Calculated properties

When the band of the symmetric C-H stretch of CH3 bonded to N (6 modes per cell) at the reacting site after the step Zn-O-H* + Hf(NMe2)4 → Zn-O-Hf(NMe2)3* + HNMe2 (earlier: ZnMe2 binds at O-H and loses Me as CH4, then H2O replaces the grafted group's Me with OH, releasing CH4) on Q³ α-cristobalite SiO2(101) surface (4.9 SiOH nm⁻²) (1.6 nm² cell) is calculated with PBEsol (remark: not checked against measurements; the product may have lower forms; rough, from few k-points), the infrared intensity per cell, sum of the two in-plane polarizations is 390 km/mol.